First-principles data

compound & case & theory & remark & result \\
\hline
the reaction MoO2Br2* + Si* → MoO2Br* + SiBr* on Si-terminated Mo3Si(110) & - & rev-vdW-DF2 & the saddle has no imaginary mode on a rigid slab; the barrier may be too low, as DFT didn't follow the whole path & r(Mo···Br) of the scissile bond in the transition structure 4.40 angstrom; Br-Si bond length in the transition state (forming bond) 2.31 angstrom; net charge on the adsorbate at the saddle point (Bader partitioning) -2.48 e; ZPVE correction to the forward barrier height -0.01 eV \\
the reaction MoO2Br2* + H* → MoO2Br* + HBr* on Si-terminated tetragonal MoSi2(112) & - & rev-vdW-DF2 & - & r(Mo···Br) of the scissile bond in the transition structure 3.70 angstrom; Br-H bond length in the transition state (forming bond) 1.75 angstrom; magnitude of the TS imaginary frequency with the slab atoms held fixed 709 cm^-1; net charge on the adsorbate at the saddle point (Bader partitioning) -2.02 e; ZPVE correction to the forward barrier height -0.11 eV \\
the reaction MoBr4* → MoBr3* + Br* on Mo(110) precovered with 5.3 I per nm² & 1.12 nm² cell & rev-vdW-DF2 & the barrier may be too high, as the path starts above the reactants' lowest state; the layer rearranges into a higher form than its reference, and a lower one may exist; the barrier may be too low, as DFT didn't follow the whole path & r(Mo···Br) of the scissile bond in the transition structure 3.12 angstrom; magnitude of the TS imaginary frequency with the slab atoms held fixed 53 cm^-1; net charge on the adsorbate at the saddle point (Bader partitioning) -0.97 e; ZPVE correction to the forward barrier height -0.01 eV \\